Calculated properties

compound  symmetry  case  functional  remark  result  experiment
WSiC2  P3m1  -  DFT (PBEsol)  -  lowest optical phonon at the zone centre (negative if imaginary) 146.9 cm⁻¹  -
ordered InSb0.25P0.75  P-43m, #215  -  DFT (PBE)  doubtful  shear modulus (Hill average) 19.79 GPa; Young's modulus (Hill average) 52.63 GPa; highest zone-centre vibration of the computed cell 282.0 cm⁻¹; Poisson's ratio (Hill average) 0.330; Vickers hardness (empirical estimate) 2.988 GPa; longitudinal speed of sound in a polycrystal 4.005 km/s  -
SrBiO2Cl(100) slab  Cmcm, #63  11.4 Å film  DFT (PBEsol)  -  electron affinity 4.3 eV  -
cubic Laves phase YIr2  -  Cu_Ir center, 1 in 16  DFT (PBE)  -  density of states within about 0.4 eV of the Fermi level 0.679 states/eV per atom  -
ScTaB4  Pmmm, #47  under -1.5% of biaxial strain in the (001) plane ({10-10} on the underlying hexagonal axes)  DFT (PBE)  -  density of states within about 0.4 eV of the Fermi level 0.114 states/eV per atom  -
Ge  R-3m, #166  neutral O_i center, under +1.6% of biaxial strain in the (111) plane, 32-atom cell  DFT (PBEsol)  -  calculated gap between filled and empty levels 0.000 eV  -
Al3As2Sb  P3m1, #156  -  DFT (PBE)  -  lattice constant a 4.171 Å; lattice constant c 10.23 Å  -
ordered Sn0.125Ge0.875S0.125Se0.625Te0.25  Pm, #6  -  optB88-vdW  -  energy of formation -0.3 eV/atom  -
SeS  P2, #3  -  PET-OMat-S (machine-learned potential)  doubtful: it includes the strain energy of another functional's geometry  energy of mixing from Se and S in the P3121 structure 38.01 meV/atom  -
graphite (C)  P6_3/mmc, #194  2D slab, 5 layers  rev-vdW-DF2  doubtful: differences from other cells or methods may come from unequal k-meshes, smearings or other settings  cleavage energy 0.5 J/m2  -
LaPd2Sb2(100) slab  P4/nmm, #129  7.1 Å film  r²SCAN+rVV10  -  density of states within about 0.2 eV of the Fermi level 0.513 states/eV per atom  -
NiB  Cmcm  (001) surface, 5.9 Å film  DFT-LDA  -  calculated band gap 0.0 eV  bulk NiB (Cmcm): band gap 0 eV (metallic, no gap)
CsGeBr2I  Pm, #6  neutral V_I center, 30-atom cell  DFT (PBE)  doubtful: the moment doesn't fit the electron count, so bands are partly filled on this k-mesh  net spin moment of the cell 0.751 μB; largest spin moment on one atom 0.387 μB  -
wurtzite GaN  P6_3mc, #186  C_N center, under -0.75% of biaxial strain in the (0001) plane, 1 in 18  MACE-MPA-0 (machine-learned potential)  -  substitution energy 2.7 eV  -
ordered Hg0.75Mg0.125Zn0.125S0.75Se0.25  Cm, #8  -  DFT-LDA  -  volume 24 Å³/atom  -
Cd4SSe3  P3m1  neutral S interstitial, 32-atom cell, from the pure elements  PET-OMat-S (machine-learned potential)  -  defect formation energy 1.3 eV  -
β-LiPb  Pm-3m, #221  -  DFT (PBE)  -  energy of formation -0.3 eV/atom  formation enthalpy -61.2 kJ/mol (β-brass type, 298 K)
ordered Hf0.5Zr0.5NbO4  I-42m, #121  -  MACE-MPA-0 (machine-learned potential)  -  highest zone-centre vibration of the computed cell 675.0 cm⁻¹; energy of mixing from ZrNbO4 and HfNbO4 in the P-4m2 structure 0.984 meV/atom  -
V2CO(11-20) slab  R-3m, #166  7.3 Å film  DFT (PBEsol)  -  density of states within about 0.2 eV of the Fermi level 0.843 states/eV per atom  -
K  -  (111)-oriented slab, about 12 Å thick  r²SCAN+D3(BJ)  -  work function 2.1 eV  -
SiO2  -  (001)-oriented slab, about 9 Å thick, with S for the outermost O  DFT (PBE)  -  electron affinity 4.1 eV  -
Ni2Cu5  R-3m  (11-20) surface, 6.3 Å film  DFT (PBE)  -  surface energy 1.8 J/m2  -
Lu2Si2O7(110) slab  C2/m, #12  5.3 Å film  PET-OMAD-S (machine-learned potential)  -  surface energy 0.9 J/m2  -
PbSiGe2  Cm, #8  -  DFT (PBE)  -  lattice constant a 14.02 Å; lattice constant b 4.198 Å; lattice constant c 7.443 Å; density 5.846 g/cm³; mean distance to the nearest neighbour 2.516 Å; β of the conventional cell 99.33 °  -
zinc-blende AlP  F-43m  (110) surface, 11.7 Å film  revPBE+D3(BJ)  -  calculated band gap 1.3 eV  bulk AlP (F-43m): band gap 2.45 eV (300 K)
NiSi  -  (001) film, about 11 Å thick  r2SCAN meta-GGA  -  density of states within about 0.2 eV of the Fermi level 0.350 states/eV per atom  -
InAl5As6  Cm, #8  Zn_Al center (site 1 of 5), 20% Zn  DFT (PBEsol)  -  lattice constant a 15.11 Å; lattice constant b 4.009 Å; lattice constant c 9.708 Å; mean distance from the doped site to its 4 nearest neighbours 2.448 Å; change in volume per atom -0.709 %  -
PtSSe  P3m1, #156  neutral V_Pt center (site 3 of 4), 36-atom cell  PBE+D3(BJ)  -  density of states within about 0.4 eV of the Fermi level 0.302 states/eV per atom  -
RuNi2Si6  P-3m1  (10-10) surface, 13.3 Å film  DFT (PBEsol)  -  mean distance to the nearest neighbour 2.319 Å; distance between the film's outermost nuclei 12.01 Å; shortest distance between two atoms 2.216 Å  -
ordered Sr0.5Ca0.5PbO3  I-42m, #121  -  DFT (PBEsol)  -  energy of formation -1.8 eV/atom  -
TiVSi4  Amm2, #38  -  DFT (PBEsol)  -  density of states within about 0.2 eV of the Fermi level 0.505 states/eV per atom  -
ordered Hf0.5Zr0.5O2(100) slab  P2_1, #4  15.1 Å film  HSE06@PBE  -  electron affinity 3.0 eV  -